DFT results

crystal, theory, minimum Rh–Rh separation [angstrom]
the Σ27 (552)[1-10] symmetric tilt grain boundary in fcc Rh, DFT-r2SCAN, 2.44